- ferroelectric Pca2_1 Hf₀.₅Zr₀.₅O₂(001) film sandwiched between O-terminated RuO₂(100) electrodes under short-circuit conditions, 8 cation planes thick, ordered alloy, rutile RuO2 strained to fit the film, abrupt single-domain model, polarization counted from cubic fluorite, with 1/2 O added and 1/2 H added for each outermost cation at its top interface, polarized toward the top interface: RPBE on r²SCAN+rVV10 geometries (remark: the same calculation in HSE06 missed its lab check; sensitive to spin) Φn (P pointing away from the interface) 3.34 eV, Φn (P pointing toward the interface) 3.49 eV, hole SBH at the interface on the tail side of the polarization vector 0.87 eV, Schottky barrier for holes ΦBp (P toward the contact) 0.72 eV
- a shorted capacitor of wurtzite Al0.67Sc0.33N (0001) between Pt(111) electrodes, 8 cation planes thick, ordered alloy with zigzag chains of the rarer cation, fcc Pt strained to fit the film, abrupt single-domain model, with 1 N removed and 1 O added for each outermost cation at its top interface, polarized away from the top interface: PBEsol with a finer k-mesh on r²SCAN+rVV10 geometries (remark: the same calculation in HSE06 missed its lab check) Φn (P pointing away from the interface) 1.50 eV, Φn (P pointing toward the interface) 1.85 eV, hole SBH at the interface on the tail side of the polarization vector 1.39 eV, Schottky barrier for holes ΦBp (P toward the contact) 1.05 eV